DFT results

HSE06 hybrid DFT predicts that CS<sub>2</sub> (Pa-3) (remark: doubtful: it includes the strain energy of another functional's geometry) has an energy relative to the Cmce structure of 1555 meV/atom. BEEF-vdW gives CO2 (Pbcn) an energy relative to the Cmce structure of 4.96 meV/atom.